Compound	System	Theory	Remark	EB(Co 2p3/2) (EF = 0, calibrated to one experimental line) [eV]
adsorbate-free W (110) facet	Co atom (bonded to 7 C, and to W of the surface) of intact adsorbed CoCp(CO)2, coverage 0.88 per nm²	RPBE ΔSCF on r²SCAN+rVV10 geometries	its lab check passed, but had no case like this; its calibration, in a metal, may not carry over; at best metastable, as a reacted form is lower; less sure for a transition metal in a compound	779.27
adsorbate-free Co (0001) facet	surface Co atom (bonded to 9 Co, and to Cl of the adsorbate; 0.1 Å above the adsorbate-free surface's top heavy atom; one of 4 alike) beside intact adsorbed MoOCl4, coverage 1.19 per nm²	RPBE ΔSCF on r²SCAN+rVV10 geometries	its lab check passed, but had no case like this; its calibration, in a metal, may not carry over; at best metastable, as a reacted form is lower; about the mean of a spin-split line	778.08